Simulation summary

trigonal Au3Sn2Cu2Al2 [#156] by PBEsol → density 10.21 g/cm³, mean distance to the nearest neighbour 2.615 Å, lattice constant a 4.250 Å, lattice constant c 10.49 Å, mean distance from the Sn site to its 14 nearest neighbours 3.403 Å